Task: estimate the rev-vdW-DF2 result for the reaction SiBrCl* → SiCl* + Br* on Si-terminated ZrSi2(021) (axes c < a < b).
Answer: Si-Br bond length in the transition state (breaking bond) 2.82 Å, magnitude of the TS imaginary frequency with the slab atoms held fixed 84 cm⁻¹, net QTAIM charge on the adsorbate in the transition state -0.67 e and ΔE_ZPE‡ for the forward reaction -0.01 eV